formula & space group & system & theory & remark & result \\
\hline
ZrTaW$_{2}$C$_{4}$(0 1 0) slab & P2$_{1}$/m & 7.8 Å thin film & optB88-vdW & - & work function φ 4.26 eV \\
Ge$_{2}$As$_{2}$Te$_{5}$ & P$\bar{3}$m1 & - & GLLB-SC & - & computed max. energy gap near E$_{F}$ 0.549 eV; computed ε(lowest unoccupied) − ε(highest occupied) 0.549 eV \\
Ta$_{4}$Mo$_{3}$(0001) slab & R$\bar{3}$m & 19.6 Å thin film & EAM (force field) & - & surface energy σ 2.89 J/m² \\
Mg$_{4}$Sc$_{5}$Al & P4/mmm & Mn at the Mg position (14-fold site), site fraction 1/16 & PBEsol & - & energy of substitution 0.25 eV \\
Hg$_{2}$ZnTe$_{3}$ & P3m1 & - & HSE06 & doubtful: it includes the strain energy of another functional's geometry & E$_{f}$ -0.37 eV/atom \\
gallium tantalate(0 1 0) slab & Pbcn & 5.8 Å thin film & r²SCAN & - & computed E$_{g}$^dir 4.339 eV \\
CuIrS$_{2}$(0 0 1) slab & C2/m & 12.2 Å thin film & HSE06 & - & nearest-neighbor distance averaged over all atoms 2.250 Å; film thickness (nucleus to nucleus) 10.37 Å; minimum atomic pair distance r$_{min}$ 2.180 Å \\
GaAl4P2As3 & I-4m2 & - & HSE06 & - & lattice parameter a 3.959 Å; lattice constant c 27.98 Å; density ρ 3.518 g/cm3; nearest-neighbor distance averaged over all atoms 2.417 Å; minimum atomic pair distance r$_{min}$ 2.387 Å \\
L12 TiIr$_{3}$(1 1 1) slab & - & 6.6 Å thin film & PET-MAD-S 1.6 (machine-learned potential) & - & surface energy σ 2.90 J/m² \\
Co2PtNi2 & - & (001) film, about 8 Å thick ({110} on the underlying tetragonal axes) & PBEsol & - & net magnetic moment μ 1.11 μB per atom \\
hexagonal zirconium monoxide(10$\bar{1}$1) slab & P$\bar{6}$2m & 7.8 Å thin film & HSE12 & - & computed energy band gap 0.00 eV \\
SrNi$_{6}$P$_{2}$ & P4/mmm & neutral Ni self-interstitial, 36-site supercell, all Δμ = 0 relative to the elemental phases & r2SCAN+rVV10 & doubtful: it includes the strain energy of another functional's geometry & energy of formation 1.40 eV \\
Sb2Te3 & P-3m1 & sheet, 3 layers & rVV10 & - & conduction band minimum below the vacuum level 4.58 eV \\
La$_{2}$NiGa$_{10}$ & I4/mmm & - & HSE03 & - & D(E) averaged from about 0.4 eV below to about 0.4 eV above E$_{F}$ 0.198 states/eV per atom \\
Co$_{5}$Ni$_{7}$B$_{4}$ & P1 & - & PET-OMat-S (machine-learned potential) & doubtful: the cells may differ in a second way, such as a distortion that only some of them made, so their differences needn't come from the stated change & E$_{f}$ -0.17 eV/atom \\
NaLiMnIBr$_{3}$ & P1 & - & r²SCAN & - & incompressibility 7 GPa \\
Ag$_{3}$BiS$_{2}$Se$_{2}$ & P1 & - & LDA & - & D(E) averaged from about 0.4 eV below to about 0.4 eV above E$_{F}$ 0.580 states/eV per atom \\
Ba$_{2}$CaTeO$_{6}$ & - & (110)-oriented slab, about 12 Å thick, with selenium in place of the outermost oxygen & HISS+SOC & - & computed E$_{g}$^dir 2.028 eV \\
V$_{5}$Pd$_{7}$(1 0 0) slab & C2/m & 4.1 Å thin film & HSE06 & - & spin polarisation of the electronic states near the Fermi level -14.27 %; max. atomic spin moment m$_{s}$ 2.562 μB \\
ordered Sn$_{0.1875}$Ge$_{0.4375}$Si$_{0.375}$ & Cm & neutral Sn monovacancy (site 3 of 3), 32-site supercell, all Δμ = 0 relative to the elemental phases & PBEsol & - & energy of formation 1.38 eV \\
B4AlSb3As2 & Imm2 & - & SCAN & doubtful: it includes the strain energy of another functional's geometry & E$_{f}$ 0.28 eV/atom \\
Mg$_{2}$Cd$_{3}$Se$_{2}$Te$_{3}$(1 0 0) slab & I$\bar{4}$m2 & 4.5 Å thin film & HSE06 & - & valence band maximum below the vacuum level 6.16 eV \\
ordered CoAl$_{1.5}$Ga$_{0.5}$ & Pn$\bar{3}$m & - & r²SCAN & - & E$_{f}$ -0.19 eV/atom \\
Hf$_{2}$MoPd(1 1 0) slab & P4/mmm & 9.3 Å thin film & vdW-DF-cx & - & D(E) averaged from about 0.2 eV below to about 0.2 eV above E$_{F}$ 1.060 states/eV per atom \\